SrHf(AsO₄)₂ in P3̄, trigonal was studied in r²SCAN, where its electrons per atom (filled shells, O 2p) equals 5.0 and its band centre from the valence band top (filled shells, O 2p) equals -2.35 eV. VNiRuGe in I-4m2 was studied in r²SCAN, where its electrons per atom (filled shells, Ge 4s) equals 1.4, its band centre from the Fermi level (filled shells, Ge 4s) equals -10.38 eV, its electrons per atom (filled shells, Ge 4p) equals 3.1 and its band centre from the Fermi level (filled shells, Ge 4p) equals -4.82 eV. Cr₃Se₃S in Cm, monoclinic was studied in r²SCAN, where its electrons per atom (filled shells, Cr 3d) equals 4.7, its band centre from the Fermi level (filled shells, Cr 3d) equals -2.81 eV, its electrons per atom (filled shells, Se 4p) equals 4.6, its band centre from the Fermi level (filled shells, Se 4p) equals -3.91 eV, its electrons per atom (filled shells, S 3p) equals 4.7 and its band centre from the Fermi level (filled shells, S 3p) equals -4.18 eV. Within r²SCAN, Cu13Ge2 in P-1 is found to have an electrons per atom (filled shells, Cu 3d) of 9.8, a band centre from the Fermi level (filled shells, Cu 3d) of -3.23 eV, an electrons per atom (filled shells, Ge 4s) of 1.6, a band centre from the Fermi level (filled shells, Ge 4s) of -9.20 eV, an electrons per atom (filled shells, Ge 4p) of 3.4 and a band centre from the Fermi level (filled shells, Ge 4p) of -4.52 eV. YZr₂Cu₄Si₄ in Immm, orthorhombic was studied in r²SCAN, where its electrons per atom (filled shells, Si 3p) equals 3.2 and its band centre from the Fermi level (filled shells, Si 3p) equals -3.79 eV. DyCdInCl₆ in P3̄1c, trigonal was studied in r²SCAN+rVV10, where its electrons per atom (filled shells, Cl 3p) equals 5.5 and its band centre from the valence band top (filled shells, Cl 3p) equals -2.79 eV. Within r²SCAN, Y12Co5Al in Immm is found to have an electrons per atom (filled shells, Y 4d) of 2.1, a band centre from the Fermi level (filled shells, Y 4d) of -1.43 eV, an electrons per atom (filled shells, Co 3d) of 7.9, a band centre from the Fermi level (filled shells, Co 3d) of -1.91 eV, an electrons per atom (filled shells, Al 3p) of 2.7 and a band centre from the Fermi level (filled shells, Al 3p) of -1.39 eV. Within r²SCAN, ZnB₉N in R3̄m, rhombohedral is found to have an electrons per atom (filled shells, Zn 3d) of 10, a band centre from the valence band top (filled shells, Zn 3d) of -7.45 eV, an electrons per atom (filled shells, B 2p) of 2.2, a band centre from the valence band top (filled shells, B 2p) of -4.71 eV, an electrons per atom (filled shells, N 2p) of 4.2 and a band centre from the valence band top (filled shells, N 2p) of -5.57 eV.